DFT results

We ran LDA against the same mixture relaxed again on Mn3AlC [Pm-3m] (compare: mixture) and found that its LDA energy relative to the mixture of competing phases is -75 meV atom⁻¹. We ran LDA against the same mixture relaxed again on GeSiO4 [C2/c] (compare: mixture) and found that its LDA energy relative to the mixture of competing phases is 86 meV atom⁻¹. When Mo4Ge3Si5 [P4/nmm] (compare: mixture) is calculated with LDA against the same mixture relaxed again, the LDA energy relative to the mixture of competing phases is 7 meV atom⁻¹. When Fe₄BAs₂ [I4/mcm] (compare: mixture) is calculated with LDA against the same mixture relaxed again, the LDA energy relative to the mixture of competing phases is 91 meV atom⁻¹. When Cr₂AlN₃ [P3̄m1] (compare: mixture) is calculated with LDA against the same mixture, the LDA energy relative to the mixture of competing phases is 32 meV atom⁻¹. We ran LDA against the same mixture relaxed again on KCrP [P4/nmm] (compare: mixture) and found that its LDA energy relative to the mixture of competing phases is -51 meV atom⁻¹. When Sn₂Ra₃Te₆ [R3̄c] (compare: mixture) is calculated with LDA against the same mixture relaxed again, the LDA energy relative to the mixture of competing phases is 71 meV atom⁻¹. We ran LDA against the same mixture relaxed again on In₇Sc₆BaTe₁₄ [R3̄] (compare: mixture) and found that its LDA energy relative to the mixture of competing phases is 43 meV atom⁻¹. We ran LDA against the same mixture relaxed again on Ni₄YCa [F4̄3m] (compare: mixture) and found that its LDA energy relative to the mixture of competing phases is -11 meV atom⁻¹. We ran LDA against the same mixture relaxed again on Zr₁₄CsS₁₂ [Cmmm] (compare: mixture) and found that its LDA energy relative to the mixture of competing phases is 87 meV atom⁻¹. When FeScP [Pnma] (compare: mixture) is calculated with LDA against the same mixture relaxed again, the LDA energy relative to the mixture of competing phases is -139 meV atom⁻¹. We ran LDA against the same mixture on Zr2Ni2Sn [P4/mbm] (compare: mixture) and found that its LDA energy relative to the mixture of competing phases is 22 meV atom⁻¹. We ran LDA against the same mixture relaxed again on Al₁₃O₂₀ [C2/m] (compare: mixture) and found that its LDA energy relative to the mixture of competing phases is 79 meV atom⁻¹. When GaFe₃Te₂ [P6₃/mmc] (compare: mixture) is calculated with LDA against the same mixture relaxed again, the LDA energy relative to the mixture of competing phases is -1 meV atom⁻¹. We ran LDA against the same mixture relaxed again on Ti₄KGeO₂Te₂ [P4/mmm] (compare: mixture) and found that its LDA energy relative to the mixture of competing phases is 42 meV atom⁻¹. When WB₆O₁₂ [R3̄] (compare: mixture) is calculated with LDA against the same mixture relaxed again, the LDA energy relative to the mixture of competing phases is 51 meV atom⁻¹.